Simulation summary

15R-ZnS (space group R3m, No. 160); PBEsol; enthalpy of formation -0.81 eV/atom; vs expt.: ZnS (phase not stated): formation enthalpy -48.5 kcal/mol, or -1.05 eV/atom (298 K)
ordered InSe₀.₇₅S₀.₂₅ (space group P3m1, No. 156); r2SCAN+D3(BJ); enthalpy of formation -0.68 eV/atom
CuTiS₂ (space group P-3m1, No. 164); PBE; enthalpy of formation -0.90 eV/atom
B₂NP (space group P3m1, No. 156); LDA; enthalpy of formation -0.48 eV/atom
WSe₃ (space group P4/ncc, No. 130); r2SCAN; enthalpy of formation -0.16 eV/atom
NaAgClBr (space group R3m, No. 160); PBE; enthalpy of formation -1.10 eV/atom
HfZrSiGe (space group Pm); PBEsol; enthalpy of formation -0.88 eV/atom
α-quartz SiO₂; PBE; enthalpy of formation -2.69 eV/atom; vs expt.: formation enthalpy -910.7 kJ/mol (alpha quartz, single crystal, 298.15 K)
Li₃PS₂Se₂ (space group P-42m, No. 111), ordering with Cmm2 symmetry, 57% of pairs unlike; LDA (remark: doubtful: the cells may differ in a second way, such as a distortion that only some of them made, so their differences needn't come from the stated change); enthalpy of formation -0.88 eV/atom
HfNbTi2O8 (space group Pmmm); optB88-vdW (remark: doubtful: it includes the strain energy of another functional's geometry); enthalpy of formation -3.35 eV/atom
SnZnO₂ (space group R3m, No. 160); MACE-MPA-0 (machine-learned potential); enthalpy of formation -1.25 eV/atom
Ta₅V₅N₁₂ (space group P321, No. 150); MACE-MPA-0 (machine-learned potential); enthalpy of formation -1.06 eV/atom